Calculated properties

- the gas-phase dissociative ionization e⁻ + Hacac → CH3CCHC(O)CH3 + OH⁺ + 2 e⁻, parent molecule: acetylacetone (enol): PBE0-D3(BJ)//ωB97X-D3(BJ) thermochemical threshold energy at 0 K 18.07 eV